Simulation summary

Cd2Zn2Se3Te (space group Pm)
functional: HISS
computed band gap: 1.45 eV